Simulation summary

amorphous In-Ga-Zn-O (In:Ga:Zn = 2:1:3), 12 Ga atoms, pristine, quenched model 7
functional: LAK on r2SCAN geometries
remark: such values missed their lab check; a learned potential made the glass
mean size of the quadrupole coupling C_Q of ⁷¹Ga (over all): 16.1 MHz
mean size of the quadrupole coupling C_Q of ⁷¹Ga (over the 11 bonded to 4 O): 15.7 MHz

m-hafnium oxide, In-Nb pair (InHf–NbHf), charge -1, spin 1/2, about C1 symmetry, nucleus: Hf with 7 O at 2.04 to 2.24 Å, 4.05 Å from the atom with the most spin
functional: DD-PBE0 on HSE06 geometries
net spin on the atom (in its Voronoi cell): 0.003 electrons

β-Ga2O3 in C2/m, Fe on Ga's site next to S on O's site, in its lowest form at each charge
functional: DD-r2SCAN
remark: the supercell may bias an open shell's anisotropy; not checked against measurements
slope of the formation energy with tensile biaxial strain in the (001) plane (charge -1, Fermi level at the valence band top): -202 meV/%
slope of the formation energy with tensile strain under uniaxial stress along [100] (charge -1, Fermi level at the valence band top): -17 meV/%

the reaction CH3CH2OH* → CH3CH2O* + H* on Ru(0001) precovered with 2.0 CH2CHCHCH2 per nm², 1.02 nm² cell
functional: RPBE//rev-vdW-DF2
reverse activation barrier from the separately adsorbed products: 1.17 eV

reaction in which H2O2 in water oxidizes the germanium–tin bond of the GeSn model cluster GeF3-SnH3, reactants plus 3 explicit H2O, etchant conc. 1 M, multistep oxidative route
functional: ωB97M-V/SMD//B3LYP-D4
remark: this method missed its lab check
Gibbs energy of the fourth transition state relative to the separated reactants (Ge-O forms and O-O breaks, 25 °C): 95.6 kJ/mol

RuAl (ruthenium aluminide) in Pm-3m, cubic, unsupported Ø 1.83 nm nanowire with [110] axial orientation, made, wire stoichiometry Al42Ru42, 84 atoms in the 1D unit cell
functional: r²SCAN
remark: magnetic here, unlike the bulk, perhaps spuriously; functionals differ widely on its moments
density of states at the Fermi level: 0.695 states/(eV atom)

SiBr2Cl adsorbed on the Si-terminated HfSi(210) surface (b < c < a)
functional: optB88-vdW//rev-vdW-DF2
remark: the same calculation in rev-vdW-DF2 missed its lab check; some starts fell apart, so it may be short-lived
formation energy (against HCl(g), SiH4(g), HBr(g) and H2(g)): -4.60 eV

amorphous In-Zn-O with In:Zn = 1:1, O atom (bonded to 3 In and 1 Zn; 3.39 Å from the defect) at interstitial H (charge -1; as a hydroxyl; nearest metals In at 2.5 Å, In at 2.7 Å, In at 2.8 Å, In at 2.8 Å and In at 3.1 Å)
functional: LAK on r2SCAN geometries
remark: such values missed their lab check; a learned potential made the glass; it may ionize in a larger cell; metals trap two of the electrons, and in HSE06 such forms are almost never as stable as charge +1
quadrupole coupling C_Q of ¹⁷O: -1.64 MHz

amorphous In-Ga-Zn-O (In:Ga:Zn = 3:1:1), Ga atom (bonded to 5 O at 1.89 to 2.08 Å), pristine, quenched model 7
functional: LAK on r2SCAN geometries
remark: such values missed their lab check; a learned potential made the glass
quadrupole coupling C_Q of ⁷¹Ga: 8.7 MHz

amorphous In-Ga-Zn-O (In:Ga:Zn = 5:1:3), O atom (neighbours Ga at 1.81 Å (which has 4 O), In at 2.10 Å (6 O), In at 2.27 Å (5 O); 3.37 Å from the defect) at an O vacancy (charge 0; the missing O was bonded to 4 In; nearest metals In at 1.8 Å, In at 1.9 Å, In at 1.9 Å, In at 3.6 Å and In at 3.7 Å), 1 eV broadening, energies calibrated against the measured ZnO peak
functional: r2SCAN with half a core hole
remark: such values missed their lab check; a learned potential made the glass
onset of the O K-edge absorption (where the cross-section reaches 0.25 Mb): 531.56 eV
centroid of the O K-edge absorption (over 528 to 548 eV): 538.69 eV
peak energy of the O K-edge absorption (1st of 3 peaks): 533.9 eV
peak energy of the O K-edge absorption (2nd of 3 peaks): 537.8 eV
peak energy of the O K-edge absorption (3rd of 3 peaks): 547.1 eV

saddle point for the gas-phase SiF(CH3)3 + HF → SiF2(CH3)2 + CH4 protonolysis reaction, on the singlet surface
functional: ωB97X-D3(BJ)
H-C distance (forming bond): 1.31 Å
H-C Mayer bond order (forming bond): 0.48

amorphous In-Ga-Zn oxide (In:Ga:Zn = 1:3:2), Ga atom (neighbours O at 1.83, 1.84, 1.88 and 1.89 Å; nearest metal Zn at 2.89 Å; 4.05 Å from the defect) at an O vacancy holding one H (charge 0; as H on metal; the missing O was bonded to 1 In and 2 Ga; nearest metals Ga at 1.7 Å, In at 2.2 Å, Ga at 2.8 Å, Ga at 2.8 Å and Ga at 3.3 Å)
functional: r²SCAN
remark: not checked against measurements; a learned potential made the glass; this method's Ga and In couplings were 30 to 70% too small in two measured radicals; the isotropic part lacks core polarization; this form is never the stable one in HSE06
isotropic ⁶⁹Ga hyperfine coupling: 73.8 MHz
principal ⁶⁹Ga hyperfine value (smallest in size): 70.2 MHz
principal ⁶⁹Ga hyperfine value (middle in size): 70.6 MHz
principal ⁶⁹Ga hyperfine value (largest in size): 80.6 MHz